DFT results

formula; system; method; remark; result
hydroxylated α-Al2O3(0001), with 15.3 bridging OH per nm²; "surface O atom (bonded to H and 2 Al, and to Ta of the adsorbate; donating 2 H bonds to O; 0.1 Å above the adsorbate-free surface's top heavy atom; one of 2 alike) beside the adsorbed product of the step O-H* + Ta(NtBu)(NEt2)3 → O-Ta(NtBu)(NEt2)2* + HNEt2, coverage 0.73 per nm²"; r2SCAN ΔSCF on r2SCAN+rVV10 geometries; "its lab check passed, but had no case like this; the product may have lower forms"; "BE(O 1s) relative to E_vac of the surface prior to adsorption (single-line experimental calibration) 535.76 eV; O 1s core-level shift with respect to the substrate line 1.52 eV; initial-state contribution to the substrate-referenced oxygen 1s binding-energy shift 1.14 eV; O 1s XPS shift due to final-state effects, measured from the substrate's own peak 0.38 eV"
hydroxylated m-HfO2(-111) with terminal and bridging OH coverages of 2.3 and 2.3 nm⁻²; "surface O atom (bonded to 3 Hf, and to Ti of the adsorbate; 1.2 Å below the adsorbate-free surface's top heavy atom) beside intact adsorbed TiF4, areal coverage of 0.76 per square nanometer"; HSE06 ΔSCF on r2SCAN+rVV10 geometries; its lab check passed, but had no case like this; "BE(O 1s) relative to E_vac of the surface prior to adsorption (single-line experimental calibration) 535.49 eV; O 1s core-level shift with respect to the substrate line 0.30 eV"
ZrO2(001) (monoclinic, hydroxylated, bridging OH at 7.5 nm⁻²); "surface O atom (bonded to 2 Zr, and to Hf of the adsorbate; 0.7 Å below the adsorbate-free surface's top heavy atom) beside the adsorbed product of the step O-Hf(C5H5)(NMe2)2* + H2O → O-Hf(C5H5)(NMe2)(OH)* + HNMe2 (earlier: HfCp(NMe2)3 binds at O-H and loses NMe2 as HNMe2), areal coverage of 0.93 per square nanometer"; r2SCAN ΔSCF on r2SCAN+rVV10 geometries; "its lab check passed, but had no case like this; the product may have lower forms"; "BE(O 1s) relative to E_vac of the surface prior to adsorption (single-line experimental calibration) 534.62 eV; O 1s core-level shift with respect to the substrate line -0.40 eV; initial-state contribution to the substrate-referenced oxygen 1s binding-energy shift -0.47 eV; O 1s XPS shift due to final-state effects, measured from the substrate's own peak 0.07 eV"
fluorinated bixbyite Y2O3(111), with 3.1 bridging F per nm²; "O atom (in CHO2; bonded to C, and to 2 Y of the surface) of reacted HCOOH (split into CHO2 (on Y) and H (on O)), coverage 0.52 per nm²"; HSE06 ΔSCF on r2SCAN+rVV10 geometries; "its lab check passed, but had no case like this; other products may be lower"; "BE(O 1s) relative to E_vac of the surface prior to adsorption (single-line experimental calibration) 536.87 eV; O 1s core-level shift with respect to the substrate line 2.95 eV"